Relaxed structures from a DFT study of an ordered monolayer of the amine C8H19N (R-NH2 → RNH2*, R = octyl) on bare Rh(111)

They can include metastable forms, forms that only their symmetry keeps from distorting, and reference structures, such as a clean host or a free molecule. Many lattices were held, and may come from another functional. Learned potentials proposed many of the starting structures, and made any amorphous part.

A slab (8 C, 19 H, 1 N and 12 Rh atoms), relaxed in rev-vdW-DF2 with the first 6 atoms held:
40
Lattice="0 4.6394 0 -4.0178 -2.3197 0 0 0 36" pbc="T T F"
Rh -1.339 -0.773 1
Rh -2.679 1.546 1
Rh 0 1.546 1
Rh -2.679 -1.547 3.187
Rh -1.339 0.773 3.187
Rh 0 3.093 3.187
Rh -4.011 -2.315 5.361
Rh -2.677 0.014 5.373
Rh -1.344 2.323 5.36
Rh -0.001 1.55 7.515
Rh -1.333 3.868 7.514
Rh -2.678 1.528 7.626
N -2.674 1.842 9.766
H -3.508 2.443 9.85
H -1.847 2.456 9.837
H -3.543 0.153 10.639
H -1.773 0.157 10.614
C -2.657 0.796 10.801
C -2.637 1.396 12.206
H -3.518 2.058 12.324
H -1.751 2.057 12.297
H -1.739 -0.287 13.242
H -3.508 -0.279 13.277
C -2.619 0.378 13.347
C -2.588 1.056 14.718
H -3.464 1.728 14.81
H -1.699 1.716 14.774
H -1.693 -0.583 15.817
H -3.46 -0.57 15.853
C -2.57 0.089 15.9
C -2.537 0.804 17.251
H -3.413 1.48 17.326
H -1.648 1.464 17.293
H -3.408 -0.801 18.409
H -1.644 -0.808 18.382
C -2.523 -0.138 18.454
C -2.5 0.604 19.79
H -1.608 1.247 19.872
H -3.385 1.254 19.897
H -2.491 -0.091 20.643

A slab (8 C, 19 H, 1 N and 12 Rh atoms), relaxed in rev-vdW-DF2 with the first 6 atoms held:
40
Lattice="0 4.6394 0 -4.0178 -2.3197 0 0 0 36" pbc="T T F"
Rh -1.339 -0.773 1
Rh -2.679 1.546 1
Rh 0 1.546 1
Rh -2.679 -1.547 3.187
Rh -1.339 0.773 3.187
Rh 0 3.093 3.187
Rh -2.671 -0.01 5.367
Rh -1.339 2.319 5.359
Rh -0.007 4.628 5.365
Rh -4.008 -0.779 7.513
Rh -2.685 1.543 7.513
Rh -1.339 -0.757 7.628
H -0.487 2.958 9.813
N -1.317 3.57 9.763
H -2.146 2.965 9.868
H -0.411 0.628 10.577
H -2.178 0.604 10.677
C -1.276 -0.025 10.798
C -1.187 -0.626 12.2
H -0.28 3.377 12.254
H -2.045 3.327 12.351
H -0.298 1.085 13.194
C -1.152 0.393 13.338
H -2.063 1.023 13.303
C -1.044 -0.274 14.709
H -0.143 3.72 14.728
H -1.904 -0.958 14.849
H -0.13 1.397 15.74
C -0.985 0.706 15.88
H -1.892 1.342 15.874
C -0.863 0.009 17.235
H -3.976 1.688 17.236
H -1.718 -0.683 17.368
H -3.955 -0.672 18.298
C -0.801 0.968 18.423
H -1.697 1.618 18.413
C -0.703 0.246 19.767
H -3.813 1.942 19.816
H -1.569 -0.419 19.924
H -0.668 0.954 20.609

A slab (8 C, 19 H, 1 N and 12 Rh atoms), relaxed in rev-vdW-DF2 with the first 6 atoms held:
40
Lattice="0 4.6394 0 -4.0178 -2.3197 0 0 0 36" pbc="T T F"
Rh -1.339 -0.773 1
Rh -2.679 1.546 1
Rh 0 1.546 1
Rh -2.679 -1.547 3.187
Rh -1.339 0.773 3.187
Rh 0 3.093 3.187
Rh -2.679 0.006 5.365
Rh -4.015 2.315 5.36
Rh -1.348 2.315 5.365
Rh -0.002 1.544 7.51
Rh -1.335 3.86 7.51
Rh -2.67 1.538 7.629
N -2.836 1.623 9.81
H -3.627 -0.281 9.927
H -3.7 2.183 9.853
H -2.052 2.201 10.133
H -1.984 -0.126 10.565
C -2.976 0.363 10.558
H -0.522 3.323 11.899
C -3.566 0.477 11.961
H -3.806 -0.55 12.301
H -2.492 2.197 12.766
C -2.702 1.143 13.031
H -1.717 0.636 13.072
C -3.363 1.068 14.407
H -0.337 3.882 14.367
H -3.573 0.005 14.639
H -2.391 2.75 15.378
H -1.533 1.215 15.55
C -2.545 1.666 15.55
C -3.193 1.441 16.916
H -0.19 4.207 16.925
H -3.347 0.354 17.065
H -2.251 3.086 17.961
H -1.366 1.564 18.06
C -2.384 1.995 18.089
C -3.027 1.708 19.445
H -0.018 4.47 19.51
H -3.131 0.623 19.612
H -2.428 2.118 20.274

A slab (16 C, 38 H, 2 N and 28 Rh atoms), relaxed in rev-vdW-DF2 with the first 14 atoms held:
84
Lattice="-6.6964 -6.9591 0 4.0178 -2.3197 0 0 0 36" pbc="T T F"
Rh -2.678 -7.732 1
Rh -4.018 -5.413 1
Rh -1.339 -5.413 1
Rh -2.679 -3.093 1
Rh 0 -3.093 1
Rh 2.679 -3.093 1
Rh 1.339 -0.773 1
Rh -5.357 -6.186 3.187
Rh -2.678 -6.186 3.187
Rh 0 -6.186 3.187
Rh -1.339 -3.866 3.187
Rh 1.339 -3.866 3.187
Rh 0 -1.546 3.187
Rh 2.679 -1.546 3.187
Rh -1.338 -6.96 5.332
Rh -4.019 -6.964 5.356
Rh -2.672 -4.629 5.354
Rh 0.012 -4.638 5.376
Rh -1.339 -2.322 5.37
Rh 1.344 -2.309 5.378
Rh 0.007 -0.005 5.372
Rh -2.664 -7.721 7.509
Rh -4.019 -5.404 7.494
Rh -1.347 -5.426 7.507
Rh -0.002 -3.089 7.529
Rh 2.677 -3.094 7.526
Rh -2.698 -3.092 7.641
Rh 1.34 -0.781 7.645
H -4.337 -6.718 9.658
N -5.088 -7.417 9.786
H -1.919 -4.05 9.825
N -2.594 -3.271 9.798
H -0.53 -6.358 9.955
H -5.924 -6.909 10.098
H -2.109 -2.426 10.118
H 2.509 -2.309 10.185
C 0.23 -5.903 10.622
H 0.158 -2.578 10.842
C 2.014 -1.498 10.757
H -0.188 -4.949 10.989
H -3.012 -5.446 11.359
H -3.94 -8.032 11.464
C 0.83 -2.043 11.542
C -3.471 -4.527 11.779
H -1.439 -7.691 11.942
H 0.251 -1.194 11.958
H 1.774 -3.853 12.292
H -2.708 -4.072 12.44
C -4.701 -4.904 12.605
C 1.267 -2.953 12.693
H -1.157 -6.307 13.005
H -0.641 -3.923 13.011
H 2.028 -2.424 13.301
H -3.876 -6.757 13.362
C 0.117 -3.379 13.605
C -4.371 -5.851 13.76
H -6.321 -6.773 13.937
H -0.392 -2.475 13.992
H -3.626 -5.367 14.422
H 1.062 -5.161 14.39
C -5.585 -6.263 14.592
C 0.56 -4.254 14.778
H -2.077 -7.678 14.975
H -1.362 -5.188 15.108
H -4.706 -8.077 15.381
H 1.327 -3.712 15.367
C -0.585 -4.667 15.702
C -5.231 -7.181 15.764
H -0.457 -1.188 15.923
H -1.073 -3.762 16.113
H -4.509 -6.664 16.426
H -3.66 -4.147 16.434
C 0.253 -0.66 16.586
C -0.143 -5.574 16.851
H -2.959 -9.043 16.953
H -2.059 -6.566 17.175
H 1.135 -2.471 17.43
H 0.622 -5.051 17.455
C -1.299 -6.011 17.751
C 0.615 -1.559 17.768
H -1.799 -5.141 18.208
H -0.28 -1.871 18.329
H 1.285 -1.037 18.471
H -0.954 -6.666 18.566

A slab (16 C, 38 H, 2 N and 28 Rh atoms), relaxed in rev-vdW-DF2 with the first 14 atoms held:
84
Lattice="-6.6964 -6.9591 0 4.0178 -2.3197 0 0 0 36" pbc="T T F"
Rh -2.678 -7.732 1
Rh -4.018 -5.413 1
Rh -1.339 -5.413 1
Rh -2.679 -3.093 1
Rh 0 -3.093 1
Rh 2.679 -3.093 1
Rh 1.339 -0.773 1
Rh -5.357 -6.186 3.187
Rh -2.678 -6.186 3.187
Rh 0 -6.186 3.187
Rh -1.339 -3.866 3.187
Rh 1.339 -3.866 3.187
Rh 0 -1.546 3.187
Rh 2.679 -1.546 3.187
Rh -2.678 -9.276 5.344
Rh -1.33 -6.963 5.374
Rh -4.014 -6.948 5.369
Rh -2.686 -4.65 5.377
Rh -0.001 -4.644 5.351
Rh -1.338 -2.325 5.351
Rh 1.343 -2.32 5.351
Rh -2.679 -7.743 7.506
Rh -1.326 -5.399 7.521
Rh -2.672 -3.075 7.525
Rh 0.002 -3.088 7.536
Rh 2.675 -3.096 7.527
Rh 1.323 -0.779 7.515
Rh -4.013 -5.414 7.68
N -4.045 -5.486 9.821
H -3.23 -8.839 9.931
H -0.959 -7.451 10.076
H -4.021 -6.49 10.1
H 1.868 -1.827 10.122
H -2.02 -5.075 10.18
H -3.087 -3.675 10.327
C -3.001 -4.749 10.577
N 2.744 -1.618 10.626
H -1.171 -1.239 11.559
C 2.866 -2.477 11.818
H -5.692 -7.039 11.952
C -3.083 -5.007 12.08
H -3.108 -6.101 12.239
H -0.961 -4.643 12.326
H -4.039 -4.618 12.483
H 1.991 -2.29 12.465
C -2.551 -9.12 12.585
H -2.512 -8.03 12.77
C -1.906 -4.412 12.858
H -1.981 -3.307 12.875
H 0.252 -1.674 13.739
C 0.237 -0.581 13.917
H -4.314 -7.327 14.124
H -1.744 -6.061 14.24
C -1.823 -4.956 14.286
H 0.291 -4.55 14.536
H 3.346 -2.706 14.522
C -5.225 -7.134 14.722
H -2.771 -4.747 14.818
H -5.246 -6.039 14.889
C -0.652 -4.409 15.102
H -0.77 -3.315 15.231
H 1.646 -1.981 15.899
C -5.11 -7.848 16.068
H -2.978 -7.561 16.31
H -0.369 -6.161 16.341
C -0.521 -5.071 16.475
H 0.659 -0.723 16.651
H 1.565 -4.572 16.758
C -3.905 -7.395 16.891
H -1.475 -4.968 17.026
H -3.965 -6.299 17.05
C 0.616 -4.504 17.326
H 0.438 -3.425 17.492
H 2.996 -2.226 18.087
C -3.785 -8.093 18.246
H -1.649 -7.736 18.514
H -3.044 -3.966 18.537
C 0.771 -5.21 18.673
H -4.72 -7.943 18.819
C -2.594 -7.594 19.063
H -2.69 -6.516 19.279
H -0.148 -5.121 19.275
H 1.6 -4.785 19.262
H -2.507 -8.119 20.027

A slab (16 C, 38 H, 2 N and 28 Rh atoms), relaxed in rev-vdW-DF2 with the first 14 atoms held:
84
Lattice="-6.6964 -6.9591 0 4.0178 -2.3197 0 0 0 36" pbc="T T F"
Rh -2.678 -7.732 1
Rh -4.018 -5.413 1
Rh -1.339 -5.413 1
Rh -2.679 -3.093 1
Rh 0 -3.093 1
Rh 2.679 -3.093 1
Rh 1.339 -0.773 1
Rh -5.357 -6.186 3.187
Rh -2.678 -6.186 3.187
Rh 0 -6.186 3.187
Rh -1.339 -3.866 3.187
Rh 1.339 -3.866 3.187
Rh 0 -1.546 3.187
Rh 2.679 -1.546 3.187
Rh -2.677 -9.276 5.334
Rh -1.326 -6.956 5.377
Rh -4.013 -6.946 5.359
Rh -2.68 -4.639 5.371
Rh 0.002 -4.621 5.375
Rh -1.34 -2.322 5.362
Rh 1.331 -2.322 5.356
Rh -2.676 -7.751 7.506
Rh -1.327 -5.405 7.526
Rh -2.686 -3.093 7.522
Rh 2.678 -3.066 7.497
Rh 1.33 -0.772 7.501
Rh -4.016 -5.429 7.651
Rh 0.002 -3.091 7.655
H -0.336 -1.6 9.611
H -2.906 -7.405 9.815
N -3.776 -5.506 9.822
N -0.248 -2.62 9.772
H -2.917 -4.942 9.895
H -1.191 -2.965 9.996
H -4.548 -4.971 10.238
H -4.567 -7.355 10.39
H 1.727 -2.863 10.418
C -3.602 -6.826 10.464
H 0.602 -5.047 10.799
C 0.712 -2.896 10.856
C 0.453 -4.231 11.535
H 0.651 -2.092 11.62
H -6.111 -6.408 11.757
H -0.613 -4.279 11.842
C -3.072 -6.801 11.897
H -2.126 -6.221 11.93
C -2.816 -8.217 12.424
H 2.947 -1.847 12.351
H -1.618 -2.117 12.463
H -3.781 -6.278 12.566
C 1.336 -4.405 12.77
H -2.898 -4.228 12.982
H 1.235 -3.507 13.411
C -3.009 -3.321 13.603
H 1.372 -0.895 13.735
C -2.309 -8.26 13.867
H -0.057 -5.605 13.904
H -1.376 -7.67 13.953
H -0.311 -0.995 14.254
C 0.615 -0.402 14.376
H -3.045 -7.76 14.526
H -1.069 -3.483 14.541
C -2.132 -3.442 14.849
H -2.338 -5.579 15.114
H -2.235 -2.522 15.458
C -2.454 -4.658 15.716
H 2.046 -2.39 15.703
C -5.633 -7.43 15.836
H -4.697 -6.853 15.968
H -3.519 -4.622 16.016
H 0.344 -2.479 16.162
C 1.273 -1.904 16.328
H -6.387 -6.933 16.476
H -0.517 -4.788 16.671
C -1.582 -4.758 16.97
H -1.774 -6.913 17.251
H -1.703 -3.838 17.572
C -1.912 -5.981 17.825
C 1.668 -1.992 17.801
H -4.098 -8.396 18.001
H 1.826 -3.036 18.117
H -2.96 -5.953 18.167
H 0.883 -1.563 18.446
H -1.271 -6.039 18.718

A slab (8 C, 19 H, 1 N and 16 Rh atoms), relaxed in rev-vdW-DF2 with the first 8 atoms held:
44
Lattice="2.6785 4.6394 0 -5.3571 0 0 0 0 36" pbc="T T F"
Rh -2.679 1.546 1
Rh 0 1.546 1
Rh -1.339 3.866 1
Rh 1.339 3.866 1
Rh -4.018 0.773 3.187
Rh -1.339 0.773 3.187
Rh -2.679 3.093 3.187
Rh 0 3.093 3.187
Rh -4.007 2.311 5.377
Rh -1.34 2.314 5.374
Rh -2.677 4.638 5.351
Rh 0.002 4.636 5.374
Rh 0.001 1.543 7.521
Rh -1.346 3.863 7.523
Rh 1.346 3.864 7.516
Rh -2.685 1.556 7.652
H -2.663 0.235 9.775
N -2.58 1.263 9.783
H -1.606 1.488 10.023
H 0.844 1.902 10.269
H -3.083 3.925 10.357
C -3.521 1.853 10.76
C -3.092 3.236 11.226
H -3.604 1.181 11.636
H -2.046 3.191 11.596
H 0.317 3.829 11.972
H -0.879 1.221 12.191
C 1.357 3.74 12.349
C -0.886 0.43 12.965
H 1.316 2.976 13.15
H 0.163 0.34 13.31
H -2.818 0.931 13.806
H -1.39 2.992 13.983
C -1.764 0.865 14.139
C -1.347 2.199 14.755
H -1.744 0.079 14.919
H -0.286 2.143 15.07
H -3.264 2.656 15.645
H -4.535 0.121 15.805
C -2.202 2.61 15.954
C -1.782 3.953 16.552
H -2.145 1.823 16.728
H -0.735 3.92 16.897
H -2.408 4.232 17.413

A slab (8 C, 19 H, 1 N and 16 Rh atoms), relaxed in rev-vdW-DF2 with the first 8 atoms held:
44
Lattice="-2.6785 -4.6394 0 4.0178 -2.3197 0 0 0 36" pbc="T T F"
Rh 1.339 -5.413 1
Rh 0 -3.093 1
Rh 2.679 -3.093 1
Rh 1.339 -0.773 1
Rh -1.339 -3.866 3.187
Rh 1.339 -3.866 3.187
Rh 0 -1.547 3.187
Rh 2.679 -1.547 3.187
Rh -2.672 -4.64 5.338
Rh 0.009 -4.634 5.371
Rh -1.323 -2.326 5.375
Rh 1.344 -2.322 5.368
Rh -1.335 -5.409 7.521
Rh 1.342 -5.428 7.513
Rh 2.702 -3.089 7.507
Rh -0.006 -3.095 7.633
N 0.318 -3.073 9.776
H 1.196 -2.531 9.755
H 0.559 -4.047 9.998
H 1.619 -5.95 10.268
H 3.012 -3.892 10.375
C -0.61 -2.52 10.784
C -1.728 -3.489 11.143
H -1.291 -4.489 11.337
H -0.041 -2.271 11.704
H 2.373 -1.816 12.028
H 1.081 -4.345 12.203
C 1.523 -5.344 12.383
C 0.431 -6.31 12.843
H 3.558 -2.666 13.025
H 2.24 -5.197 13.216
H -0.761 -4.857 13.921
H 0.589 -2.365 13.883
C -0.279 -5.835 14.112
C 1.364 -2.179 14.654
H 1.846 -3.158 14.836
H 0.48 -5.642 14.897
H -1.141 -2.876 15.73
H 0.21 -0.721 15.759
C 0.688 -1.702 15.941
C -0.347 -2.692 16.474
H 0.118 -3.665 16.704
H 1.462 -1.523 16.711
H -0.828 -2.323 17.393

A slab (8 C, 19 H, 1 N and 16 Rh atoms), relaxed in rev-vdW-DF2 with the first 8 atoms held:
44
Lattice="2.6785 4.6394 0 -5.3571 0 0 0 0 36" pbc="T T F"
Rh -2.679 1.546 1
Rh 0 1.546 1
Rh -1.339 3.866 1
Rh 1.339 3.866 1
Rh -4.018 0.773 3.187
Rh -1.339 0.773 3.187
Rh -2.679 3.093 3.187
Rh 0 3.093 3.187
Rh -4.015 2.319 5.352
Rh -1.335 2.322 5.376
Rh -2.666 4.634 5.376
Rh 0.005 4.639 5.37
Rh -2.682 1.548 7.523
Rh 0.008 1.543 7.522
Rh 1.344 3.862 7.514
Rh -1.35 3.865 7.652
H -0.2 3.203 9.77
N -1.047 3.791 9.783
H -3.431 0.104 10.036
H -2.589 2.449 10.236
H -0.913 0.068 10.386
C -2.036 3.26 10.749
C 2.357 4.328 11.244
H 0.256 0.554 11.63
H -1.502 2.819 11.613
H 0.87 2.928 11.967
H -2.837 0.578 12.206
C 1.462 3.781 12.357
C -2.158 0.171 12.98
H -3.257 3.354 13.157
H -1.564 1.035 13.34
H -0.872 3.364 13.795
H -4.646 0.983 13.989
C -0.3 4.248 14.142
C -3.941 0.621 14.762
H 0.388 3.871 14.923
H -3.372 1.512 15.093
H -2.616 3.808 15.619
H -1.059 1.443 15.812
C -4.73 0.063 15.948
C -0.333 1.081 16.559
H -1.343 4.346 16.719
H 0.213 1.961 16.939
H -0.901 0.653 17.4
